## Zr3TaAl2C2 in P3m1
PW91 results
D(E) averaged from about 0.2 eV below to about 0.2 eV above EF: 0.364 states/eV per atom

## CoAgAl2 in P4/mmm, -3.6% biaxial strain in the (001) plane
PBEsol results
D(E) averaged from about 0.2 eV below to about 0.2 eV above EF: 0.414 states/eV per atom
average Fermi velocity: 5.547 10⁵ m/s
electron spin polarization in an energy window around EF: 25.25 %
highest spin magnetic moment among all atomic sites: 0.348 Bohr magnetons
E_strain: 15.32 meV per atom
⟨σ∥⟩ (tension positive): -5.349 GPa

## AgAu2Sb in R-3m, external pressure of 4.5 GPa
LAK results
D(E) averaged from about 0.2 eV below to about 0.2 eV above EF: 0.369 states/eV per atom

## BaAlPb in P-6m2
rSCAN results
D(E) averaged from about 0.2 eV below to about 0.2 eV above EF: 0.489 states/eV per atom
average Fermi velocity: 5.826 10⁵ m/s